{"formula": "Ca(IO₃)₂", "sg": "P2₁", "xc": "DFT (r2SCAN)", "electronic contribution to the dielectric constant": 3.25, "lowest optical phonon frequency at Γ [cm⁻¹]": 53, "highest optical phonon frequency for q → 0 including the nonanalytic term [cm⁻¹]": 858, "mean infrared-active phonon frequency [cm⁻¹]": 182}
{"formula": "CuC4N3", "sg": "Fdd2", "xc": "DFT (r2SCAN)", "electronic contribution to the dielectric constant": 2.84, "lowest optical phonon frequency at Γ [cm⁻¹]": 11, "highest optical phonon frequency for q → 0 including the nonanalytic term [cm⁻¹]": 2308}
{"formula": "Ta₂O₅", "sg": "I4₁/amd", "measured": "Ta2O5 (phase not stated): electronic permittivity 4.84 (refractive index squared)", "xc": "DFT-PBEsol", "electronic contribution to the dielectric constant": 5.37, "lowest optical phonon frequency at Γ [cm⁻¹]": 16, "highest optical phonon frequency for q → 0 including the nonanalytic term [cm⁻¹]": 982, "largest principal component of the Born dynamical charge on tantalum [e]": 9.97, "maximum principal refractive index n_max": 2.38}
{"formula": "PON", "sg": "Ima2", "xc": "hybrid DFT (HSE06)", "electronic contribution to the dielectric constant": 2.83, "lowest optical phonon frequency at Γ [cm⁻¹]": -126, "highest optical phonon frequency for q → 0 including the nonanalytic term [cm⁻¹]": 1624}
{"formula": "delafossite CuScO₂", "sg": "R3̄m", "xc": "hybrid DFT (HSE06)", "electronic contribution to the dielectric constant": 4.64, "lowest optical phonon frequency at Γ [cm⁻¹]": 140, "highest optical phonon frequency for q → 0 including the nonanalytic term [cm⁻¹]": 759}
{"formula": "PbSiTe₃", "sg": "Cmc2₁", "xc": "DFT (r2SCAN)", "electronic contribution to the dielectric constant": 10.07}
{"formula": "γ-BaP₂O₆", "xc": "DFT (r2SCAN)", "electronic contribution to the dielectric constant": 2.69}
{"formula": "Tl₃SbS₃", "sg": "R3m", "xc": "DFT (r2SCAN)", "electronic contribution to the dielectric constant": 9.13}
{"formula": "NaSbBr₂F₄", "sg": "P4₂/m", "xc": "DFT (r2SCAN)", "electronic contribution to the dielectric constant": 2.44, "lowest optical phonon frequency [cm⁻¹]": 17, "highest optical phonon frequency for q → 0 including the nonanalytic term [cm⁻¹]": 608, "ν(Na) for oscillation in unison with its own images [cm⁻¹]": 163}
{"formula": "ZnInSbTe", "sg": "R3m", "xc": "DFT (r2SCAN)", "electronic contribution to the dielectric constant": 10.75}
{"formula": "Nd₂W₂O₇(TeO₃)₂", "sg": "P1̄", "xc": "DFT (r2SCAN)", "electronic contribution to the dielectric constant": 4.31, "lowest optical phonon frequency [cm⁻¹]": 56, "highest optical phonon frequency for q → 0 including the nonanalytic term [cm⁻¹]": 961, "maximum principal refractive index n_max": 2.13, "largest principal component of the Born dynamical charge on tungsten [e]": 6.97}
{"formula": "ZnScAlO₄", "sg": "R3m", "xc": "DFT (r2SCAN)", "electronic contribution to the dielectric constant": 3.76, "lowest optical phonon frequency [cm⁻¹]": 112, "highest optical phonon frequency for q → 0 including the nonanalytic term [cm⁻¹]": 778, "maximum principal refractive index n_max": 1.96, "largest principal component of the Born dynamical charge on scandium [e]": 4.18}
{"formula": "Na₃B₇O₁₂", "sg": "P1̄", "xc": "DFT (r2SCAN)", "electronic contribution to the dielectric constant": 2.32, "lowest optical phonon frequency [cm⁻¹]": 78, "highest optical phonon frequency for q → 0 including the nonanalytic term [cm⁻¹]": 1525, "Pekar factor 1/ε∞ − 1/ε_0": 0.232}
{"formula": "Cs2YAcS4", "sg": "R-3m", "xc": "DFT (r2SCAN)", "electronic contribution to the dielectric constant": 4.34, "lowest optical phonon frequency [cm⁻¹]": 36, "phonon ω_max [cm⁻¹]": 279}
{"formula": "Sc(CN₂)F", "sg": "C2/m", "xc": "hybrid DFT (HSE06)", "electronic contribution to the dielectric constant": 3.18, "lowest optical phonon frequency at Γ [cm⁻¹]": 98, "highest optical phonon frequency for q → 0 including the nonanalytic term [cm⁻¹]": 2295}
{"formula": "3R β-CuSCN", "xc": "DFT (r2SCAN)", "electronic contribution to the dielectric constant": 4.66}